Computed values

amorphous InGaZnO4 (cooled at 3 K/ps), O atom (bonded to 2 Ga and 1 Zn at 1.83 to 2.04 Å), defect-free, quenched sample 4 by HSE06 on r2SCAN geometries (remark: such values missed their lab check; a learned potential made the glass) => quadrupole coupling C_Q of ¹⁷O 4.74 MHz